r²SCAN with spin–orbit coupling predicts that Ni$_{8}$PtV$_{2}$ (C2/m) has a m$_{orb}$(V) for M ∥ [0.03 0 1] of -0.018 μ_B, a m$_{orb}$(Pt) for M ∥ [0.03 0 1] of 0.021 μ_B and a Pt orbital magnetic moment (spin quantization axis along b) of 0.028 μ_B.